HSE predicts that CsMnCl3 (space group Pm-3m) (+3% biaxial strain in the (001) plane, other dimensions held) has a largest spin moment on one atom of 4.556 μB.